Computed values

r2SCAN, from the optical spectrum run on BaOsB (space group P4/nmm), wavelength: 1000, thickness: 10 finished: plasma frequency of the Drude term = 2.86 eV